Simulation summary

HSE06 on r2SCAN geometries gives a Zn atom (bonded to 4 O; 3.80 Å from the defect) at an O vacancy holding two H (charge 0; as two H on metals; the missing O was bonded to 4 Zn; nearest metals Zn at 1.7 Å, Zn at 2.0 Å, Zn at 2.1 Å, Zn at 2.6 Å and In at 3.1 Å) in amorphous oxide of In and Zn in the atomic ratio 1:5 (remark: such values missed their lab check; a learned potential made the glass) a ⁶⁷Zn NMR quadrupolar coupling parameter C_Q of 32.9 MHz.
HSE06 on r2SCAN geometries predicts that a Zn atom (bonded to 4 O; 3.78 Å from the defect) at an O vacancy holding one H (charge +1; as H on metal; the missing O was bonded to 1 Ga and 3 Zn; nearest metals Ga at 1.8 Å, Zn at 2.0 Å, Zn at 2.3 Å, Zn at 3.1 Å and Ga at 3.4 Å) in amorphous oxide of Ga and Zn in the atomic ratio 1:2 (remark: such values missed their lab check; a learned potential made the glass; includes a lasting rearrangement of the glass) has a ⁶⁷Zn NMR quadrupolar coupling parameter C_Q of -15.1 MHz.
HSE06 on r2SCAN geometries gives a Zn atom (bonded to 5 O at 1.92 to 2.40 Å) in amorphous mixed oxide of indium, gallium and zinc in the atomic proportions 2:1:3 (pristine structure from quench run 6) (remark: such values missed their lab check; a learned potential made the glass; the sign means little, as η is near 1) a ⁶⁷Zn NMR quadrupolar coupling parameter C_Q of -22.5 MHz.
r2SCAN meta-GGA predicts that a Zn atom (bonded to 4 O; 2.86 Å from the defect) at an O vacancy holding two H (charge 0; as two H on metals; the missing O was bonded to 1 Ga and 3 Zn; nearest metals Ga at 1.6 Å, Zn at 2.1 Å, Zn at 2.2 Å, Zn at 3.0 Å and Zn at 3.5 Å) in amorphous oxide of Ga and Zn in the atomic ratio 1:5 (remark: such values missed their lab check; a learned potential made the glass; includes a lasting rearrangement of the glass) has a ⁶⁷Zn NMR quadrupolar coupling parameter C_Q of 17.7 MHz and an electric-field-gradient (EFG) asymmetry η of 0.78.
LAK on r2SCAN geometries gives a Zn atom (bonded to 4 O; 3.96 Å from the defect) (the higher in coupling of 2 such) at an O vacancy holding one H (charge +1; as H on metal; the missing O was bonded to 3 Ga; nearest metals Ga at 1.9 Å, Ga at 2.4 Å, Ga at 2.8 Å, Zn at 2.9 Å and Zn at 3.4 Å) in amorphous oxide of Ga and Zn in the atomic ratio 1:1 (remark: such values missed their lab check; a learned potential made the glass; the sign means little, as η is near 1) a ⁶⁷Zn NMR quadrupolar coupling parameter C_Q of -13.2 MHz.
LAK on r2SCAN geometries predicts that a Zn atom (bonded to 4 O; 3.10 Å from the defect) at interstitial H (charge -1; as H on metal; nearest metals Zn at 1.5 Å, Zn at 1.8 Å, Zn at 2.1 Å, Zn at 2.7 Å and Zn at 3.1 Å) in amorphous oxide of In and Zn in the atomic ratio 1:3 (remark: such values missed their lab check; a learned potential made the glass; usually not the lowest form at this charge) has a ⁶⁷Zn NMR quadrupolar coupling parameter C_Q of 14.4 MHz.
HSE06 on r2SCAN geometries gives a Zn atom (bonded to 5 O; 3.84 Å from the defect) at an O vacancy (charge 0; the missing O was bonded to 2 In and 2 Zn; nearest metals Zn at 1.7 Å, In at 2.1 Å, In at 2.1 Å, Zn at 2.7 Å and Zn at 3.3 Å) in amorphous oxide of In and Zn in the atomic ratio 1:2 (remark: such values missed their lab check; a learned potential made the glass; it may ionize in a larger cell) a ⁶⁷Zn NMR quadrupolar coupling parameter C_Q of 25.4 MHz.
r2SCAN meta-GGA predicts that a Zn atom (bonded to 4 O; to 5 O without the defect; 3.28 Å from the defect) at interstitial H (charge -1; as H on metal; nearest metals Zn at 1.6 Å, Zn at 1.7 Å, Zn at 2.8 Å, Zn at 2.8 Å and Ga at 2.9 Å) in amorphous mixed oxide of indium, gallium and zinc in the atomic proportions 1:3:6 (remark: such values missed their lab check; a learned potential made the glass; usually not the lowest form at this charge; includes a lasting rearrangement of the glass) has a ⁶⁷Zn NMR quadrupolar coupling parameter C_Q of -20.3 MHz and an electric-field-gradient (EFG) asymmetry η of 0.81.
r2SCAN meta-GGA predicts that a Zn atom (bonded to 4 O; 3.55 Å from the defect) at an O vacancy (charge 0; the missing O was bonded to 1 In and 2 Zn; nearest metals In at 1.3 Å, Zn at 1.7 Å, Zn at 2.7 Å, Zn at 2.8 Å and Zn at 3.2 Å) in amorphous mixed oxide of indium, gallium and zinc in the atomic proportions 5:1:6 (remark: such values missed their lab check; a learned potential made the glass; includes a lasting rearrangement of the glass) has a ⁶⁷Zn NMR quadrupolar coupling parameter C_Q of 25.1 MHz and an electric-field-gradient (EFG) asymmetry η of 0.52.
HSE06 on r2SCAN geometries predicts that a Zn atom (bonded to 4 O; to 5 O without the defect; 2.87 Å from the defect) at an O vacancy holding one H (charge +1; as H on metal; the missing O was bonded to 2 Ga and 1 Zn; nearest metals Ga at 1.7 Å, Zn at 2.0 Å, Ga at 2.5 Å, Zn at 2.9 Å and Ga at 3.1 Å) in amorphous Ga-Zn oxide (Ga:Zn = 2:1) (remark: such values missed their lab check; a learned potential made the glass; includes a lasting rearrangement of the glass) has a ⁶⁷Zn NMR quadrupolar coupling parameter C_Q of 22.4 MHz.
LAK on r2SCAN geometries gives a Zn atom (bonded to 4 O; to 5 O without the defect; 1.87 Å from the defect) at an O vacancy (charge +2; the missing O was bonded to 1 In, 1 Ga and 1 Zn; nearest metals Zn at 1.9 Å, In at 2.2 Å, Zn at 2.5 Å, Ga at 3.1 Å and Zn at 3.4 Å) in a-InGaZnO$_{4}$ (cooling rate 270 K/ps) (remark: such values missed their lab check; a learned potential made the glass; includes a lasting rearrangement of the glass) a ⁶⁷Zn NMR quadrupolar coupling parameter C_Q of 37.3 MHz.